Calculated properties

| Formula | Space group | System | Functional | Energy of substitution [eV] |
|---|---|---|---|---|
| CaCu2Zn9 | No. 191 | aluminum-on-zinc substitution (8-fold site), on 1 of 27 sublattice sites | r2SCAN meta-GGA | -0.2 |
| Ca3Ni2Ga3 | P21/m | Sc substituting for Ca (9-fold site), 1 in 12 | r2SCAN meta-GGA | -0.3 |